First-principles data

O vacancy with added N near the amorphous Al2O3/amorphous In3GaZn2O8 interface, 0.4 Å into the amorphous Al2O3 from interface 2 by DFT-HSE06 (remark: one site in one model; a metastable level; this method missed its lab check) => transition level above valence band of amorphous In3GaZn2O8 (0/-1) 1.31 eV
missing In atom near the interface of amorphous HfO2 with amorphous In3GaZn2O8, 3.2 Å into the amorphous In3GaZn2O8 from interface 1 by DFT-r2SCAN (remark: one site in one model; the glass itself may hold the carrier; the same calculation in HSE06 missed its lab check) => transition level above valence band of amorphous In3GaZn2O8 (-1/-3) 0.78 eV